AK13 predicts that a neutral Al-on-P antisite (next to 3 Al and 1 Ga) in GaAl3P3As [Pm] (32-atom cell) (remark: doubtful) has a total magnetization of the cell of 1.999 μ_B.
rev-vdW-DF2 gives a neutral vacancy on the barium sublattice (V_Ba) in Ba2Sr7 [P-31m] (27-atom cell) (remark: doubtful: the moment doesn't fit the electron count, so bands are partly filled on this k-mesh) a total magnetization of the cell of 2.104 μ_B and a largest local magnetic moment (spin contribution) of 0.015 μ_B.
hybrid DFT (HSE06) gives substitutional iridium (Ir_Fe) in iron (Fe) [Fm-3m] (1 in 27) (remark: doubtful: the cells may be in different spin or electronic states, so their differences needn't come from the stated change) a total magnetization of the cell of 80.69 μ_B.
r2SCAN+rVV10 gives a ruthenium-for-rhodium substitution (Ru_Rh) in FeNi2O6Rh [R3] (1 in 4) (remark: doubtful) a total magnetization of the cell of 27 μ_B and a largest local magnetic moment (spin contribution) of 3.852 μ_B.
r2SCAN+rVV10 gives Bi substituting for Si in CrFeSi [F-43m] (1 in 16) (remark: doubtful: the moment doesn't fit the electron count, so bands are partly filled on this k-mesh) a total magnetization of the cell of 0.778 μ_B and a largest local magnetic moment (spin contribution) of 0.391 μ_B.
MS1 predicts that Ru substituting for W in Ba2WO5 [Pnma] (1 in 4) has a total magnetization of the cell of 2.001 μ_B and a largest local magnetic moment (spin contribution) of 1.212 μ_B.
DFT (PBEsol) gives neutral lithium at an interstitial site (Li_i) in BrCsF2Sn [Cm] (35-atom cell) a total magnetization of the cell of 1 μ_B.
SOGGA gives a neutral scandium-on-molybdenum antisite (Sc_Mo) in MoO6Sc2 [P4_2/mnm] (36-atom cell) (remark: doubtful: the moment doesn't fit the electron count, so bands are partly filled on this k-mesh) a total magnetization of the cell of 2.184 μ_B and a largest local magnetic moment (spin contribution) of 0.349 μ_B.
r2SCAN+rVV10 gives a phosphorus-for-selenium substitution (P_Se) (site 2 of 2) in CrS4Se2V2 [P3m1] (1 in 8) (remark: doubtful: the moment doesn't fit the electron count, so bands are partly filled on this k-mesh) a total magnetization of the cell of 8.876 μ_B and a largest local magnetic moment (spin contribution) of 2.298 μ_B.
DFT (PBEsol) gives a neutral vacancy on the fluorine sublattice (V_F) (site 1 of 3) in F8Mn3Zn [C222] (36-atom cell) (remark: not the ground state) a total magnetization of the cell of 44 μ_B and a largest local magnetic moment (spin contribution) of 4.372 μ_B.
DFT (PBEsol) predicts that a neutral vacancy on the gold sublattice (V_Au) in AuFrSe [Cmcm] (24-atom cell) (remark: doubtful: the moment doesn't fit the electron count, so bands are partly filled on this k-mesh) has a total magnetization of the cell of 0.691 μ_B and a largest local magnetic moment (spin contribution) of 0.079 μ_B.
MS-PBEl predicts that a neutral yttrium self-interstitial (Y_i) in F7FrY2 [Cmmm] (30-atom cell) has a total magnetization of the cell of 0.999 μ_B and a largest local magnetic moment (spin contribution) of 0.416 μ_B.
LDA+U predicts that a nickel-for-hafnium substitution (Ni_Hf) in cubic hafnium(IV) nitride [I-43d] (1 in 12) has a total magnetization of the cell of 0.004 μ_B and a largest local magnetic moment (spin contribution) of 0.002 μ_B.
r2SCAN+D3(BJ) predicts that a boron-for-silicon substitution (B_Si) in chromium silicon telluride (CrSiTe3) [R-3] (1 in 6) (remark: doubtful: the moment doesn't fit the electron count, so bands are partly filled on this k-mesh) has a total magnetization of the cell of 17.88 μ_B and a largest local magnetic moment (spin contribution) of 3.319 μ_B.
r2SCAN+D3(BJ)-ATM predicts that Pt substituting for Sc in wolframite-type ScTaO4 [P2/c] (12.5% Pt) has a total magnetization of the cell of 1 μ_B and a largest local magnetic moment (spin contribution) of 0.564 μ_B.
DFT (PBEsol) gives Ge substituting for As in BaMgAsF [P4/nmm] (1 in 8) (remark: doubtful) a total magnetization of the cell of 0.333 μ_B and a largest local magnetic moment (spin contribution) of 0.096 μ_B.
DFT (PBEsol) gives a manganese-for-zinc substitution (Mn_Zn) (site 1 of 2) in Cd3MgO6Zn2 [Cm] (1 in 4) (remark: doubtful: the moment doesn't fit the electron count, so bands are partly filled on this k-mesh) a total magnetization of the cell of 4.67 μ_B and a largest local magnetic moment (spin contribution) of 3.711 μ_B.
DFT (r2SCAN) predicts that a chlorine-for-fluorine substitution (Cl_F) (next to 1 Mn and 1 Ti) in F9MnTi2 [P-3m1] (1 in 27) has a total magnetization of the cell of 18 μ_B and a largest local magnetic moment (spin contribution) of 4.397 μ_B.
r2SCAN+D3(BJ)-ATM gives a phosphorus-for-oxygen substitution (P_O) (3-fold site) in β-silver aluminum oxide (1 in 16) a total magnetization of the cell of 1 μ_B and a largest local magnetic moment (spin contribution) of 0.252 μ_B.
optB88-vdW gives a germanium-for-phosphorus substitution (Ge_P) (site 1 of 3) in ordered Ga0.4Al0.6P [I-4m2] (1 in 25) (remark: doubtful) a total magnetization of the cell of 0.115 μ_B and a largest local magnetic moment (spin contribution) of 0.029 μ_B.
DFT (r2SCAN) gives a germanium-for-phosphorus substitution (Ge_P) in BrI2PZn3 [Pm] (1 in 4) a total magnetization of the cell of 1 μ_B and a largest local magnetic moment (spin contribution) of 0.189 μ_B.
DFT (LDA) predicts that a neutral vacancy on the tin sublattice (V_Sn) in N4Si2Sn [Cc] (28-atom cell) has a total magnetization of the cell of 4 μ_B and a largest local magnetic moment (spin contribution) of 0.294 μ_B.
DFT (r2SCAN) gives a lead-for-bismuth substitution (Pb_Bi) in AgBiF4 [I4_1md] (1 in 4) a total magnetization of the cell of 1 μ_B and a largest local magnetic moment (spin contribution) of 0.343 μ_B.
DFT (LDA) predicts that a neutral vacancy on the bromine sublattice (V_Br) (next to 3 Ca) in a sheet of Br6Ca2Mn (27-atom cell) has a total magnetization of the cell of 14 μ_B and a largest local magnetic moment (spin contribution) of 4.095 μ_B.
N12 predicts that a neutral H vacancy in SrH4O2I2 [C2/m] (27-atom cell) has a total magnetization of the cell of 1 μ_B and a largest local magnetic moment (spin contribution) of 0.394 μ_B.
DFT (PBEsol) predicts that a manganese-for-titanium substitution (Mn_Ti) in titanium(IV) sulfide (TiS2) [I4_1/amd] (1 in 8) has a total magnetization of the cell of 2.942 μ_B and a largest local magnetic moment (spin contribution) of 2.613 μ_B.
PBEsol+SOC gives a platinum-for-rhodium substitution (Pt_Rh) in KO2Rh [R-3m] (1 in 7) a total magnetization of the cell of 0.980 μ_B, a largest local magnetic moment (spin contribution) of 0.442 μ_B and a maximum on-site orbital magnetic moment (absolute value) of 0.026 μ_B.
DFT (r2SCAN) predicts that a scandium-for-zinc substitution (Sc_Zn) in wurtz-stannite copper zinc silicon sulfide (1 in 4) has a total magnetization of the cell of 1 μ_B and a largest local magnetic moment (spin contribution) of 0.524 μ_B.
DFT (LDA) predicts that a neutral arsenic self-interstitial (As_i) in Al3AsIn4Sb6 [Cm] (42-atom cell) (remark: doubtful) has a total magnetization of the cell of 0.084 μ_B and a largest local magnetic moment (spin contribution) of 0.016 μ_B.
DFT (r2SCAN) gives a zinc-for-gold substitution (Zn_Au) in Au2Ba5O8 [I4/mmm] (1 in 4) a total magnetization of the cell of 1 μ_B and a largest local magnetic moment (spin contribution) of 0.186 μ_B.
optPBE-vdW gives a chlorine-for-sulfur substitution (Cl_S) in AlCu2GaS2Se2 [C2] (12.5% Cl) a total magnetization of the cell of 0.924 μ_B and a largest local magnetic moment (spin contribution) of 0.258 μ_B.
DFT (r2SCAN) gives a neutral vacancy on the carbon sublattice (V_C) in CCrHfN [Cm] (32-atom cell) (remark: doubtful) a total magnetization of the cell of 0.250 μ_B and a largest local magnetic moment (spin contribution) of 2.678 μ_B.